Calculations on Fe incorporated on the Ru sublattice (Fe<sub>Ru</sub>) in cubic Ga<sub>2</sub>PdRu in Fm-3m, cubic (1 in every 8 substituted) with DFT (PBEsol) yield a density of states within about 0.4 eV of the Fermi level of 0.445 states/eV per atom, a spin polarisation near the Fermi level of 4.06 %, a net spin moment of the cell of 1.082 μB and a largest spin moment on one atom of 1.420 μB. With HSE06 hybrid DFT, we obtain for a neutral Rh-on-Sc antisite defect (Rh<sub>Sc</sub>) (next to 4 Al, 4 Rh and 6 Sc) in tetragonal AlRh<sub>2</sub>Sc<sub>3</sub> in P4/mmm, tetragonal (24-site supercell) a density of states within about 0.4 eV of the Fermi level of 0.371 states/eV per atom. With HISS, we obtain for Si incorporated on the Ge sublattice (Si<sub>Ge</sub>) in cubic PuGe<sub>3</sub> in Pm-3m, cubic (with 4.17% silicon) (remark: not the ground state; doubtful: the cells may be in different spin or electronic states, so their differences needn't come from the stated change) a density of states within about 0.4 eV of the Fermi level of 0.408 states/eV per atom, a spin polarisation near the Fermi level of 0.32 %, a net spin moment of the cell of 38.53 μB and a largest spin moment on one atom of 4.701 μB. Calculations on tetragonal ordered NbW<sub>0.5</sub>Mo<sub>0.5</sub> in P4/mmm, tetragonal with HISS yield a density of states within about 0.4 eV of the Fermi level of 0.630 states/eV per atom.